- CeBr2 (space group R3m): r2SCAN+rVV10 net magnetic moment 0.67 μB per atom
- BiY4Te3 (space group I4/mmm, no. 139): r2SCAN+rVV10 formation energy -1.46 eV per atom